DFT results

Ca₃PdZn₈ (space group R-3m, rhombohedral); r2SCAN; incompressibility 69 GPa
SrZrSb2 (space group R-3m); r2SCAN+rVV10; incompressibility 58 GPa
Ca2PtAu3Ga4 (space group P-4m2); r2SCAN; incompressibility 90 GPa
Ti2MoGa (space group P4/mmm); r2SCAN; incompressibility 151 GPa
C₇H₆N₂O₈ (space group C2, monoclinic); r2SCAN+rVV10; incompressibility 19 GPa
BaGa₃Ir (space group Imma, orthorhombic); r2SCAN; incompressibility 85 GPa
MnO₆TeY (space group C2/c, monoclinic); r2SCAN+U; incompressibility 151 GPa
V2Mn3Si (space group Cmmm); r2SCAN; incompressibility 103 GPa
AgBiSnS4 (space group Imma); r2SCAN+rVV10; incompressibility 64 GPa
BiLa₂Ni (space group Pnma, orthorhombic); r2SCAN+rVV10; incompressibility 53 GPa
C₂Ge₂Nb₃Ti (space group P3m1, trigonal); r2SCAN; incompressibility 191 GPa
CrCu₅Pt₆ (space group Immm, orthorhombic); r2SCAN; incompressibility 213 GPa
LaAuSi (space group P63/mmc); r2SCAN; incompressibility 95 GPa
Bi3In4S10 (space group P-1); r2SCAN; incompressibility 47 GPa
Cd₂CsRbSb₂ (space group P-3m1, trigonal); r2SCAN+rVV10; incompressibility 25 GPa
F₆HfPd (space group P-31c, trigonal); r2SCAN; incompressibility 33 GPa
BeLi₂SiTe₄ (space group I-4, tetragonal); r2SCAN+rVV10; incompressibility 35 GPa
LaSi₄Sr₂ (space group Immm, orthorhombic); r2SCAN; incompressibility 58 GPa
Ga₃Ge₂O₁₄Sr₃Ta (space group P321, trigonal); r2SCAN; incompressibility 102 GPa
GaMg₄Rh₅ (space group P4/mmm, tetragonal); r2SCAN; incompressibility 141 GPa
V3CP (space group Cmcm); r2SCAN; incompressibility 238 GPa
CuLi₂Sn₂ (space group I4₁/amd, tetragonal); r2SCAN; incompressibility 54 GPa
BaPd₂Zn₂ (space group Fddd, orthorhombic); r2SCAN; incompressibility 49 GPa
ZnNiAl4O8 (space group R3m); r2SCAN+U; incompressibility 212 GPa